Calculated properties

Q: What does r2SCAN+rVV10 give for tetragonal Ra4P2S (space group I-42d)?
A: The D_calc is 6.66 g/cm^3 and the cohesive energy per atom is 3.86 eV per atom.

Task: estimate the r2SCAN+rVV10 result for trigonal TlIn7P8 (space group P3m1).
Answer: D_calc 5.07 g/cm^3, energy relative to competing phases 34 meV atom⁻¹ and cohesive energy per atom 3.36 eV per atom

Task: estimate the DFT (r2SCAN) result for Zn7In2Te9 (space group R3m).
Answer: D_calc 5.79 g/cm^3, energy relative to competing phases 34 meV atom⁻¹, cohesive energy per atom 2.49 eV per atom and DOS(EF) 0.06 per eV per atom

Task: estimate the r2SCAN+rVV10 result for CuNbMo2S6 (space group Pnma).
Answer: D_calc 5.11 g/cm^3, energy relative to competing phases -2 meV atom⁻¹ and cohesive energy per atom 5.14 eV per atom

Task: estimate the DFT (r2SCAN) result for orthorhombic PdGeO3 (space group Pnma).
Answer: D_calc 6.47 g/cm^3, energy relative to competing phases 190 meV atom⁻¹ and cohesive energy per atom 4.44 eV per atom

In experiments on Y2Se3 (Fddd), the density is 5.13 g/cm³.
Task: estimate the DFT (r2SCAN) result for Y2Se3 (space group C2/m).
Answer: D_calc 4.76 g/cm^3, energy relative to competing phases -90 meV atom⁻¹ and cohesive energy per atom 5.36 eV per atom

Task: estimate the r2SCAN+rVV10 result for monoclinic CsIn4Sb5 (space group Pm).
Answer: D_calc 5.29 g/cm^3, energy relative to competing phases 39 meV atom⁻¹, cohesive energy per atom 2.80 eV per atom and DOS(EF) 0.08 per eV per atom

Q: What does DFT (r2SCAN) give for BaSc31Se32 (space group P4/mmm)?
A: The D_calc is 5.06 g/cm^3, the energy relative to competing phases is 61 meV atom⁻¹, the cohesive energy per atom is 5.04 eV per atom and the DOS(EF) is 0.60 per eV per atom.